DFT results

ThCu$_6$O$_8$ (No. 225) / r2SCAN+U / gain of the lowest order found, collinear or not, over the try's own: 1.3 meV per magnetic atom / gain of a non-collinear order with the crystal held: 3.4 meV per magnetic atom / angle between the nearest spins that lie on no one line: 120 ° / gain of a non-collinear order over the lowest collinear one: 1.3 meV per magnetic atom / gain of a non-coplanar order over the lowest flat or collinear one: 1.1 meV per magnetic atom / lead of the lowest order, collinear or not, over parallel spins: 55 meV per magnetic atom
Fe$_3$SrRbO$_6$ (No. 4) / r2SCAN+U / gain of the lowest order found, collinear or not, over the try's own: 18.5 meV per magnetic atom / gain of a non-collinear order with the crystal held: 15.8 meV per magnetic atom / angle between the nearest spins that lie on no one line: 137 ° / gain of a non-collinear order over the lowest collinear one: 18.5 meV per magnetic atom / gain of a non-coplanar order over the lowest flat or collinear one: 0.0 meV per magnetic atom / lead of the lowest order, collinear or not, over parallel spins: 291 meV per magnetic atom
Tc$_3$AlCu$_3$YO$_{12}$ (No. 148) / r2SCAN+U / gain of the lowest order found, collinear or not, over the try's own: 13.3 meV per magnetic atom / gain of a non-collinear order with the crystal held: 10.1 meV per magnetic atom / angle between the nearest spins that lie on no one line: 128 ° / gain of a non-collinear order over the lowest collinear one: 13.3 meV per magnetic atom / gain of a non-coplanar order over the lowest flat or collinear one: 0.0 meV per magnetic atom / magnetisation with spins free to turn: 0.14 T
FeBi$_3$O$_6$ (No. 36) / r2SCAN+U / gain of the lowest order found, collinear or not, over the try's own: 0.0 meV per magnetic atom / gain of a non-collinear order with the crystal held: 0.0 meV per magnetic atom / gain of a non-collinear order over the lowest collinear one: 0.0 meV per magnetic atom / gain of a non-coplanar order over the lowest flat or collinear one: 0.0 meV per magnetic atom / lead of the lowest order, collinear or not, over parallel spins: 3 meV per magnetic atom / magnetisation with spins free to turn: 0.00 T
GaFe$_3$N$_4$ (No. 121) / r²SCAN / gain of the lowest order found, collinear or not, over the try's own: 49.1 meV per magnetic atom / gain of a non-collinear order with the crystal held: 68.9 meV per magnetic atom / angle between the nearest spins that lie on no one line: 119 ° / gain of a non-collinear order over the lowest collinear one: 48.8 meV per magnetic atom / gain of a non-coplanar order over the lowest flat or collinear one: 0.0 meV per magnetic atom / magnetisation with spins free to turn: 0.00 T
NaMn2FeO4 (Pmn21) / r2SCAN+U / gain of the lowest order found, collinear or not, over the try's own: 0.0 meV per magnetic atom / gain of a non-collinear order with the crystal held: 0.0 meV per magnetic atom / gain of a non-collinear order over the lowest collinear one: 0.0 meV per magnetic atom / gain of a non-coplanar order over the lowest flat or collinear one: 0.0 meV per magnetic atom / lead of the lowest order, collinear or not, over parallel spins: 197 meV per magnetic atom / magnetisation with spins free to turn: 0.55 T
CaCu$_3$GeTc$_3$O$_{12}$ (No. 148) / r2SCAN+U / gain of the lowest order found, collinear or not, over the try's own: 14.2 meV per magnetic atom / gain of a non-collinear order with the crystal held: 15.7 meV per magnetic atom / angle between the nearest spins that lie on no one line: 117 ° / gain of a non-collinear order over the lowest collinear one: 14.2 meV per magnetic atom / gain of a non-coplanar order over the lowest flat or collinear one: 0.0 meV per magnetic atom / lead of the lowest order, collinear or not, over parallel spins: 173 meV per magnetic atom
CuFeRh2O5 (P63/mmc) / r2SCAN+U / gain of the lowest order found, collinear or not, over the try's own: 20.2 meV per magnetic atom / gain of a non-collinear order with the crystal held: 24.9 meV per magnetic atom / angle between the nearest spins that lie on no one line: 120 ° / gain of a non-collinear order over the lowest collinear one: 20.2 meV per magnetic atom / gain of a non-coplanar order over the lowest flat or collinear one: 0.0 meV per magnetic atom / lead of the lowest order, collinear or not, over parallel spins: 315 meV per magnetic atom
WMnN$_2$ (No. 160) / r²SCAN / gain of the lowest order found, collinear or not, over the try's own: 9.3 meV per magnetic atom / gain of a non-collinear order with the crystal held: 30.9 meV per magnetic atom / angle between the nearest spins that lie on no one line: 120 ° / gain of a non-collinear order over the lowest collinear one: 9.3 meV per magnetic atom / gain of a non-coplanar order over the lowest flat or collinear one: 0.0 meV per magnetic atom / lead of the lowest order, collinear or not, over parallel spins: 366 meV per magnetic atom
RuFeNiMgO$_6$ (No. 146) / r²SCAN / gain of the lowest order found, collinear or not, over the try's own: 2.6 meV per magnetic atom / gain of a non-collinear order with the crystal held: 1.7 meV per magnetic atom / angle between the nearest spins that lie on no one line: 79 ° / gain of a non-collinear order over the lowest collinear one: 2.6 meV per magnetic atom / gain of a non-coplanar order over the lowest flat or collinear one: 0.6 meV per magnetic atom / lead of the lowest order, collinear or not, over parallel spins: 149 meV per magnetic atom
CuO (cupric oxide) (No. 9) / r2SCAN+U / gain of the lowest order found, collinear or not, over the try's own: 2.6 meV per magnetic atom / gain of a non-collinear order with the crystal held: 0.7 meV per magnetic atom / angle between the nearest spins that lie on no one line: 34 ° / gain of a non-collinear order over the lowest collinear one: 0.9 meV per magnetic atom / gain of a non-coplanar order over the lowest flat or collinear one: 0.0 meV per magnetic atom / lead of the lowest order, collinear or not, over parallel spins: 30 meV per magnetic atom
Fe$_2$Mg$_8$O$_{11}$ (No. 2) / r²SCAN / gain of the lowest order found, collinear or not, over the try's own: 0.0 meV per magnetic atom / gain of a non-collinear order with the crystal held: 0.0 meV per magnetic atom / gain of a non-collinear order over the lowest collinear one: 0.0 meV per magnetic atom / gain of a non-coplanar order over the lowest flat or collinear one: 0.0 meV per magnetic atom / lead of the lowest order, collinear or not, over parallel spins: 2 meV per magnetic atom / magnetisation with spins free to turn: 0.00 T
CuSr$_2$SbO$_6$ (No. 225) / r2SCAN+U / gain of the lowest order found, collinear or not, over the try's own: 3.3 meV per magnetic atom / gain of a non-collinear order with the crystal held: 0.0 meV per magnetic atom / gain of a non-collinear order over the lowest collinear one: 0.0 meV per magnetic atom / gain of a non-coplanar order over the lowest flat or collinear one: 0.0 meV per magnetic atom / lead of the lowest order, collinear or not, over parallel spins: 101 meV per magnetic atom / magnetisation with spins free to turn: 0.00 T
grattarolaite (Fe$_3$O$_7$P) / r2SCAN+U / gain of the lowest order found, collinear or not, over the try's own: 0.0 meV per magnetic atom / gain of a non-collinear order with the crystal held: 0.0 meV per magnetic atom / gain of a non-collinear order over the lowest collinear one: 0.0 meV per magnetic atom / gain of a non-coplanar order over the lowest flat or collinear one: 0.0 meV per magnetic atom / lead of the lowest order, collinear or not, over parallel spins: 171 meV per magnetic atom / magnetisation with spins free to turn: 0.00 T
Mo$_2$MnO$_4$ (No. 227) / r2SCAN+U / gain of the lowest order found, collinear or not, over the try's own: 0.0 meV per magnetic atom / gain of a non-collinear order with the crystal held: 2.7 meV per magnetic atom / gain of a non-collinear order over the lowest collinear one: 0.0 meV per magnetic atom / gain of a non-coplanar order over the lowest flat or collinear one: 0.0 meV per magnetic atom / lead of the lowest order, collinear or not, over parallel spins: 138 meV per magnetic atom / magnetisation with spins free to turn: 0.00 T
GaIn$_2$CoO$_6$ (No. 38) / r²SCAN / gain of the lowest order found, collinear or not, over the try's own: 0.0 meV per magnetic atom / gain of a non-collinear order with the crystal held: 0.0 meV per magnetic atom / gain of a non-collinear order over the lowest collinear one: 0.0 meV per magnetic atom / gain of a non-coplanar order over the lowest flat or collinear one: 0.0 meV per magnetic atom / magnetisation with spins free to turn: 0.00 T / net moment per magnetic atom with spins free to turn: 0.00 μB